Calculated properties

Calculations on ordered Zn0.5Hg0.5Te (P-4m2, no. 115) with PBE yield a calculated band gap of 0.0 eV. With HSEsol, we obtain for ordered In0.4Ga0.4Al0.2As (R3m, no. 160) a calculated band gap of 0.5 eV.